Computed values

Formula  Case  Functional  Remark  Result
bare NiSi (010) substrate (Pnma axes, b < a, c)  surface Ni atom (bonded to H and 4 Si, and to Al of the adsorbate; 0.2 Å above the adsorbate-free surface's top heavy atom) beside reacted AlMe3 (split into C2H6Al (on Ni and Si) and CH3 (on Si)), at a coverage of 0.89/nm²  PBEsol ΔSCF on r2SCAN+rVV10 geometries  its lab check passed, but had no case like this; the thin slab distorts; the surface is metastable, as it has a lower form; its calibration, in a metal, may not carry over; other products may be lower  core-level Ni 2p3/2 binding energy (from the Fermi level, calibrated to one measured line) 853.28 eV
bare NiAl(110)  surface Ni atom (bonded to 6 Al and 4 Ni, and to Zn of the adsorbate; 0.2 Å below the adsorbate-free surface's top heavy atom; one of 2 alike) beside reacted ZnMe2 (split into CH3Zn (on Al and Ni) and CH3 (on Al and Ni)), coverage 1.08 per nm²  RPBE ΔSCF on r2SCAN+rVV10 geometries  its lab check passed, but had no case like this; other products may be lower  core-level Ni 2p3/2 binding energy (from the Fermi level, calibrated to one measured line) 852.75 eV; core-level Ni 2p3/2 binding-energy shift (relative to the substrate's own line) -0.12 eV